First-principles data

Calculations on a lone CH$_4$ molecule on free-standing 2D h-BN with an 16-atom vacancy of four rings in a pyrene arrangement, the pore rim of 10 atoms each carrying one H (relaxed defect not equivalent on both faces, the upper face chosen by convention) with rev-vdW-DF2 on r²SCAN+rVV10 geometries (remark: r2SCAN+rVV10 missed its lab check on the few such cases measured; the top lies outside the opening, and another way may avoid it; partly strain, at r2SCAN+rVV10's lattice constant) yield a barrier to pass through the sheet from its physisorption well on the way in from above of 0.045 eV.